DFT results

LAK on r2SCAN geometries gives an In atom (bonded to 5 O at 2.00 to 2.39 Å) in amorphous oxide with a metal composition of In:Ga:Zn = 1:2:1 (non-defective cell, melt-quench realization 5) (remark: such values missed their lab check, which had only other elements; a learned potential made the glass; the sign means little, as η is near 1) a C_Q(¹¹⁵In) of 403 MHz.
r²SCAN predicts that an In atom (bonded to 5 O; to 6 O without the defect; 3.33 Å from the defect) at interstitial H (charge +1; as a hydroxyl; nearest metals In at 2.6 Å, Ga at 2.6 Å, In at 2.7 Å, In at 3.1 Å and In at 3.2 Å) in amorphous oxide with a metal composition of In:Ga:Zn = 2:1:3 (remark: such values missed their lab check, which had only other elements; a learned potential made the glass; includes a lasting rearrangement of the glass) has a C_Q(¹¹⁵In) of -362 MHz and a quadrupole asymmetry parameter η of 0.16.
r²SCAN predicts that fcc Ir Σ3(112)[1-10] symmetrical tilt grain boundary with Ag solute (1 solute atom per 0.72 nm²) (remark: this method missed its lab check) has a minimum segregation energy over all sites, relative to a substitutional site in bulk Ir (negative if bound) of -0.45 eV.
HISS predicts that an H-containing O vacancy near the interface of Al2O3 on an As-terminated In0.5Ga0.5As(001) surface (2.8 Å deep in a-Al2O3 from interface 1 (top As-terminated (001) surface of In0.5Ga0.5As)) (remark: one site in one model; not checked against measurements) has a H binding energy at fixed charge state q = 0 (free-atom reference, positive = bound) of 1.57 eV, a H BE w.r.t. isolated atom (Fermi level at In0.5Ga0.5As VB maximum, positive = bound) of 3.01 eV, an E_b vs. free H atom (E_F = E_v + E_g/2 in In0.5Ga0.5As, > 0 if bound) of 2.59 eV and a H binding energy E_b (free-atom reference, positive if bound, E_F at the In0.5Ga0.5As CBM) of 2.17 eV.